First-principles data

At the SCAN level, 2H-SiC (starting prototype: wurtzite) (remark: doubtful: it includes the strain energy of another functional's geometry) shows an energy relative to the P3m1 structure of -889.9 meV/atom.